the Si-terminated fluorite CoSi2(111) / 8.2 S atoms per nm² / Si-terminated fluorite CoSi2(111) junction, listed from the bottom up, close-packed rows parallel, the two leads aligned; r2SCAN meta-GGA (remark: an idealized interface); areal Bader charge density of the S -9.6 e/nm²
contact between two (110) faces of MoSi2 in the C11b structure separated by 7.1 sulfur atoms per square nanometre, written bottom/top, parallel close-packed rows; r2SCAN meta-GGA (remark: an idealized interface); areal Bader charge density of the S -8.7 e/nm²